First-principles data

We ran r²SCAN+rVV10 on a rearranged hydroxyl-terminated (OH) hexagonal La2O3(0001) slab after HCl adsorption at 1.7 molecules nm⁻² (1.20 nm² surface cell) (remark: a rebuilt layer, which a real surface needn't reach) and found that its mean net atomic charge (Bader) before modification, surface La that gains 1 added Cl neighbours is 2.12 e, its mean Bader charge of surface La bonded to 1 added Cl, after modification is 2.16 e, its avg. La-O back bond length, surface before modification, intact bonds, surface La with 1 added Cl is 2.497 Å and its mean d(La–O) of intact back bonds, post-modification, surface La with 1 added Cl is 2.505 Å.

When Si(111), with one H on each top Si atom, after adsorbing 5.2 HF per nm² (1.15 nm² cell) is calculated with r²SCAN+rVV10 (remark: a rebuilt layer, which a real surface needn't reach), the mean net atomic charge (Bader) before modification, surface Si that gains 1 added H neighbours is 0.16 e, the mean Bader charge of surface Si bonded to 1 added H, after modification is 0.86 e, the average backbond length to Si before the modification for surface Si bound to 1 of the added H (intact backbonds only) is 2.351 Å and the mean bond distance from surface Si carrying 1 added H to its back-bonded Si neighbors, intact bonds, after modification is 2.341 Å.

We ran r²SCAN+rVV10 on initially bare bixbyite In2O3(111), after adsorbing 0.6 HCl per nm² (1.78 nm² cell) and found that its mean net atomic charge (Bader) before modification, surface In that gains 1 added Cl neighbours is 1.90 e, its mean Bader charge of surface In bonded to 1 added Cl, after modification is 1.93 e, its avg. In-O back bond length, surface before modification, intact bonds, surface In with 1 added Cl is 2.152 Å and its mean d(In–O) of intact back bonds, post-modification, surface In with 1 added Cl is 2.185 Å.

When amorphous HfO2 with 6.7 OH per nm², after adsorbing 3.3 HCl per nm² (1.20 nm² cell) is calculated with r²SCAN+rVV10 (remark: a rebuilt layer, which a real surface needn't reach; one patch of a glass that a learned potential made), the mean net atomic charge (Bader) before modification, surface Hf that gains 1 added Cl neighbours is 2.72 e, the mean Bader charge of surface Hf bonded to 1 added Cl, after modification is 2.71 e, the avg. Hf-O back bond length, surface before modification, intact bonds, surface Hf with 1 added Cl is 2.138 Å and the mean d(Hf–O) of intact back bonds, post-modification, surface Hf with 1 added Cl is 2.152 Å.

When initially bare amorphous InGaZnO4, after adsorbing 7.7 HF per nm² (1.16 nm² cell) is calculated with r²SCAN+rVV10 (remark: a rebuilt layer, which a real surface needn't reach; one patch of a glass that a learned potential made), the mean net atomic charge (Bader) before modification, surface O that gains 1 added H neighbours is -1.24 e, the mean Bader charge of surface O bonded to 1 added H, after modification is -1.25 e, the mean length of the intact back bonds to Ga, In, Zn before the modification (surface O bonded to 1 H of the added atoms) is 1.910 Å and the mean length of the intact back bonds to Ga, In, Zn after the modification (surface O bonded to 1 H of the added atoms) is 2.000 Å.

When the NiAl(110) surface carrying 8.7 adsorbed fluorine atoms per nm², with no adsorbates beforehand (0.92 nm² surface cell) is calculated with r²SCAN+rVV10 (remark: a rebuilt layer, which a real surface needn't reach), the mean net atomic charge (Bader) before modification, surface Al that gains 1 added F neighbours is 1.51 e, the mean Bader charge of surface Al bonded to 1 added F, after modification is 1.86 e, the avg. Al-Ni back bond length, surface before modification, intact bonds, surface Al with 1 added F is 2.521 Å and the mean d(Al–Ni) of intact back bonds, post-modification, surface Al with 1 added F is 2.415 Å.

We ran r²SCAN+rVV10 on the (010) face of orthorhombic NiSi (Pnma, b shortest), initially bare, with bromine adsorbed at an areal density of 14.2 atoms nm⁻² (1.13 nm² surface cell) (remark: a rebuilt layer, which a real surface needn't reach; the starting surface has a lower form) and found that its mean net atomic charge (Bader) before modification, surface Si that gains 1 added Br neighbours is 0.29 e, its mean Bader charge of surface Si bonded to 1 added Br, after modification is 0.96 e, its avg. length of intact Si–Ni/Si–Si back bonds, before modification, surface Si binding 1 added Br is 2.365 Å and its modified-surface average length of uncleaved back bonds to nickel and silicon, for surface silicon bound to 1 of the introduced bromine atoms is 2.303 Å.

We ran r²SCAN+rVV10 on AlN(10-10), with one NH2 on each top Al and one H on each top N, after adsorbing 8.6 HCl per nm² (0.93 nm² surface cell) and found that its mean net atomic charge (Bader) before modification, surface Al that gains 1 added Cl neighbours is 2.51 e, its mean Bader charge of surface Al bonded to 1 added Cl, after modification is 2.50 e, its avg. Al-N back bond length, surface before modification, intact bonds, surface Al with 1 added Cl is 1.898 Å and its mean d(Al–N) of intact back bonds, post-modification, surface Al with 1 added Cl is 1.878 Å.

We ran r²SCAN+rVV10 on initially clean, siloxane-terminated α-quartz SiO2(0001) with 3.5 O/nm² replaced by Cl (2 Cl per O) (1.44 nm² surface cell) (remark: a rebuilt layer, which a real surface needn't reach) and found that its mean net atomic charge (Bader) before modification, surface Si that gains 1 added Cl neighbours is 3.35 e, its mean Bader charge of surface Si bonded to 1 added Cl, after modification is 3.30 e, its avg. Si-O back bond length, surface before modification, intact bonds, surface Si with 1 added Cl is 1.608 Å and its mean d(Si–O) of intact back bonds, post-modification, surface Si with 1 added Cl is 1.611 Å.

When a rearranged form of amorphous Al2O3 with F, after replacing 3.6 O per nm² by 2 F each (1.11 nm² cell) is calculated with r²SCAN+rVV10 (remark: a rebuilt layer, which a real surface needn't reach; one patch of a glass that a learned potential made), the mean net atomic charge (Bader) before modification, surface Al that gains 1 added F neighbours is 2.60 e, the mean Bader charge of surface Al bonded to 1 added F, after modification is 2.61 e, the average length of intact back bonds to F and O before modification, for surface Al that bonds to 1 added F is 1.854 Å and the ⟨d⟩ after modification (intact back bonds to F and O, surface Al with 1 added F) is 1.863 Å.

We ran r²SCAN+rVV10 on initially bare Cu(111), after adsorbing 9.1 O per nm² (0.66 nm² cell) (remark: a rebuilt layer, which a real surface needn't reach) and found that its ⟨q_Bader⟩ before modification, lifted surface Cu bonded to 2 added O is -0.03 e, its mean Bader charge after the modification, lifted surface Cu bonded to 2 O of the added atoms is 0.65 e, its Cu–Cu distance prior to modification, averaged over the intact back bonds of a lifted surface Cu that ends up bound to 2 added O is 2.518 Å and its mean length after the modification step of the back bonds to copper that remain intact, at a lifted surface copper atom bonded to 2 of the added oxygen atoms is 2.720 Å.

We ran r²SCAN+rVV10 on (10-10)-oriented β-Si3N4 with HF adsorbed on its bare surface to an areal density of 6.8 nm⁻² (1.32 nm² surface cell) (remark: a rebuilt layer, which a real surface needn't reach) and found that its mean net atomic charge (Bader) before modification, surface Si that gains 1 added F neighbours is 3.13 e, its mean Bader charge of surface Si bonded to 1 added F, after modification is 3.26 e, its avg. Si-N back bond length, surface before modification, intact bonds, surface Si with 1 added F is 1.698 Å and its mean d(Si–N) of intact back bonds, post-modification, surface Si with 1 added F is 1.720 Å.

We ran r²SCAN+rVV10 on initially bare m-ZrO2(-111) after adsorption of 3.0 HCl/nm² (1.33 nm² surface cell) and found that its mean net atomic charge (Bader) before modification, surface O that gains 1 added H neighbours is -1.24 e, its mean Bader charge of surface O bonded to 1 added H, after modification is -1.30 e, its avg. O-Zr back bond length, surface before modification, intact bonds, surface O with 1 added H is 2.026 Å and its mean d(O–Zr) of intact back bonds, post-modification, surface O with 1 added H is 2.230 Å.